DFT results

Compound; Symmetry; Theory; Result
Nb6Mo5Ir; Immm; DFT (r2SCAN); "electric field gradient V_zz at Ir 2.60 ×10²¹ V/m²; (V_xx − V_yy)/V_zz at the Ir site 0.10; modulus of the iridium nuclear quadrupole coupling e²Qq/h 51.3 MHz; highest Ir NQR frequency 25.7 MHz"
CaYRhPt; P4mm, No. 99; DFT (r2SCAN); "electric field gradient V_zz at Pt -4.72 ×10²¹ V/m²; (V_xx − V_yy)/V_zz at the Pt site 0.00"
Y4PtIn; F-43m, No. 216; DFT (r2SCAN); "electric field gradient V_zz at Pt 40.2 ×10²¹ V/m²; (V_xx − V_yy)/V_zz at the Pt site 0.00"
Ba2Pd6AuSb; C2/m, No. 12; DFT (r2SCAN); "electric field gradient V_zz at Au -41.6 ×10²¹ V/m²; (V_xx − V_yy)/V_zz at the Au site 0.24"
Ag5Os2Cl12; P-1, No. 2; r2SCAN+rVV10; "electric field gradient V_zz at Os 78.3 ×10²¹ V/m²; (V_xx − V_yy)/V_zz at the Os site 0.10; modulus of the osmium nuclear quadrupole coupling e²Qq/h 1628 MHz; highest Os NQR frequency 815 MHz"
BaCaMg2Pd; P4/mmm; DFT (r2SCAN); "electric field gradient V_zz at Mg -3.17 ×10²¹ V/m²; (V_xx − V_yy)/V_zz at the Mg site 0.12; modulus of the magnesium nuclear quadrupole coupling e²Qq/h 15.3 MHz; highest Mg NQR frequency 4.56 MHz"
Nb2Pd4Pt; C2/m, No. 12; DFT (r2SCAN); "electric field gradient V_zz at Pt -22.3 ×10²¹ V/m²; (V_xx − V_yy)/V_zz at the Pt site 0.01"
NiIrO4; P2/c, No. 13; r2SCAN+U; "electric field gradient V_zz at Ir 4.84 ×10²¹ V/m²; (V_xx − V_yy)/V_zz at the Ir site 0.72"
HgTl2S; R3m, No. 160; r2SCAN+rVV10; "electric field gradient V_zz at Hg -4.49 ×10²¹ V/m²; (V_xx − V_yy)/V_zz at the Hg site 0.00; modulus of the mercury nuclear quadrupole coupling e²Qq/h 42.0 MHz; highest Hg NQR frequency 21.0 MHz"
Tl3Pb2NpTe6; C2/m, No. 12; r2SCAN+rVV10; "electric field gradient V_zz at Pb -3.65 ×10²¹ V/m²; (V_xx − V_yy)/V_zz at the Pb site 0.54"
Zr5Fe4Au; P4/mmm, No. 123; DFT (r2SCAN); "electric field gradient V_zz at Au -17.4 ×10²¹ V/m²; (V_xx − V_yy)/V_zz at the Au site 0.00; modulus of the gold nuclear quadrupole coupling e²Qq/h 230 MHz; highest Au NQR frequency 115 MHz"
Ba6IrBi2; P21/c, No. 14; r2SCAN+rVV10; "electric field gradient V_zz at Ir 4.77 ×10²¹ V/m²; (V_xx − V_yy)/V_zz at the Ir site 0.88; modulus of the iridium nuclear quadrupole coupling e²Qq/h 94.1 MHz; highest Ir NQR frequency 52.8 MHz"
La2AlTe; Cmcm, No. 63; r2SCAN+rVV10; "electric field gradient V_zz at Al -1.19 ×10²¹ V/m²; (V_xx − V_yy)/V_zz at the Al site 0.75; modulus of the aluminum nuclear quadrupole coupling e²Qq/h 4.20 MHz; highest Al NQR frequency 1.16 MHz; electric field gradient V_zz at Te -2.44 ×10²¹ V/m²; (V_xx − V_yy)/V_zz at the Te site 0.72"
BaIrAl2; R-3m, No. 166; DFT (r2SCAN); "electric field gradient V_zz at Ir 15.3 ×10²¹ V/m²; (V_xx − V_yy)/V_zz at the Ir site 0.00"
Au2SbTe2; P-3m1, No. 164; r2SCAN+rVV10; "electric field gradient V_zz at Au 6.06 ×10²¹ V/m²; (V_xx − V_yy)/V_zz at the Au site 0.00; modulus of the gold nuclear quadrupole coupling e²Qq/h 80.2 MHz; highest Au NQR frequency 40.1 MHz"
Y2IrSb; Amm2, No. 38; DFT (r2SCAN); "electric field gradient V_zz at Ir 24.7 ×10²¹ V/m²; (V_xx − V_yy)/V_zz at the Ir site 0.23; modulus of the iridium nuclear quadrupole coupling e²Qq/h 487 MHz; highest Ir NQR frequency 246 MHz"
Ca3Pt2In3; P-62m, No. 189; DFT (r2SCAN); "electric field gradient V_zz at Pt 26.3 ×10²¹ V/m²; (V_xx − V_yy)/V_zz at the Pt site 0.00"
Y2PdAuGa4; Amm2, No. 38; DFT (r2SCAN); "electric field gradient V_zz at Au 8.11 ×10²¹ V/m²; (V_xx − V_yy)/V_zz at the Au site 0.35"
TiTa2Ir; P42/mmc; DFT (r2SCAN); "electric field gradient V_zz at Ir -7.51 ×10²¹ V/m²; (V_xx − V_yy)/V_zz at the Ir site 0.79; modulus of the iridium nuclear quadrupole coupling e²Qq/h 148 MHz; highest Ir NQR frequency 81.4 MHz"
CaLaGa; Cmcm, No. 63; DFT (r2SCAN); "electric field gradient V_zz at Ca -1.41 ×10²¹ V/m²; (V_xx − V_yy)/V_zz at the Ca site 0.11; modulus of the calcium nuclear quadrupole coupling e²Qq/h 1.39 MHz; highest Ca NQR frequency 0.298 MHz; electric field gradient V_zz at La 9.40 ×10²¹ V/m²; (V_xx − V_yy)/V_zz at the La site 0.09"
ZrPtAl; Pnma, No. 62; DFT (r2SCAN); "electric field gradient V_zz at Pt -9.91 ×10²¹ V/m²; (V_xx − V_yy)/V_zz at the Pt site 0.95"
HfTi5Pt6; Cmmm; DFT (r2SCAN); "electric field gradient V_zz at Hf -7.27 ×10²¹ V/m²; (V_xx − V_yy)/V_zz at the Hf site 0.10; modulus of the hafnium nuclear quadrupole coupling e²Qq/h 592 MHz; highest Hf NQR frequency 127 MHz"
Ca7Pt2Au2; Imm2, No. 44; DFT (r2SCAN); "electric field gradient V_zz at Pt -8.84 ×10²¹ V/m²; (V_xx − V_yy)/V_zz at the Pt site 0.98"
La3CoPt; P21/c, No. 14; DFT (r2SCAN); "electric field gradient V_zz at Pt -24.8 ×10²¹ V/m²; (V_xx − V_yy)/V_zz at the Pt site 0.94"
Ba3Ir; P63/mcm, No. 193; r2SCAN+rVV10; "electric field gradient V_zz at Ba 3.78 ×10²¹ V/m²; (V_xx − V_yy)/V_zz at the Ba site 0.06; modulus of the barium nuclear quadrupole coupling e²Qq/h 21.6 MHz; highest Ba NQR frequency 10.8 MHz; electric field gradient V_zz at Ir -2.18 ×10²¹ V/m²; (V_xx − V_yy)/V_zz at the Ir site 0.00"
LaRh2IrGa4; R-3m; DFT (r2SCAN); "electric field gradient V_zz at Ir -3.71 ×10²¹ V/m²; (V_xx − V_yy)/V_zz at the Ir site 0.00; modulus of the iridium nuclear quadrupole coupling e²Qq/h 73.3 MHz; highest Ir NQR frequency 36.6 MHz"
MoPdPt; Pnma, No. 62; DFT (r2SCAN); "electric field gradient V_zz at Pt -4.24 ×10²¹ V/m²; (V_xx − V_yy)/V_zz at the Pt site 0.41"
Na4Pt3; P6/mmm, No. 191; DFT (r2SCAN); "electric field gradient V_zz at Pt -18.2 ×10²¹ V/m²; (V_xx − V_yy)/V_zz at the Pt site 0.15"
Sr2Ir2AlSi; P4mm; DFT (r2SCAN); "electric field gradient V_zz at Ir 13.3 ×10²¹ V/m²; (V_xx − V_yy)/V_zz at the Ir site 0.24; modulus of the iridium nuclear quadrupole coupling e²Qq/h 262 MHz; highest Ir NQR frequency 132 MHz"
Ni6Au2NS; R-3m, No. 166; DFT (r2SCAN); "electric field gradient V_zz at Au 3.11 ×10²¹ V/m²; (V_xx − V_yy)/V_zz at the Au site 0.00"
K6HgBr8; R-3, No. 148; r2SCAN+rVV10; "electric field gradient V_zz at Hg -0.39 ×10²¹ V/m²; (V_xx − V_yy)/V_zz at the Hg site 0.00"
PdAu2Zn4; Cmmm; DFT (r2SCAN); "electric field gradient V_zz at Au 11.1 ×10²¹ V/m²; (V_xx − V_yy)/V_zz at the Au site 0.19"